Computed values

r2SCAN gives tetragonal Sr-Au-In compound Sr₅AuIn₄ in No. 123 a gold electric field gradient (Vzz) of -4.80 ×10²¹ V/m², an electric field gradient asymmetry η at the gold nucleus of 0.00, an Au NQCC (absolute value) of 63.5 MHz and a highest-frequency Au NQR line of 31.8 MHz.
r2SCAN gives monoclinic Ni-Ru-Ir compound Ni₂Ru₂Ir in No. 11 an iridium electric field gradient (Vzz) of 3.10 ×10²¹ V/m², an electric field gradient asymmetry η at the iridium nucleus of 0.35, an Ir NQCC (absolute value) of 61.1 MHz and a highest-frequency Ir NQR line of 31.2 MHz.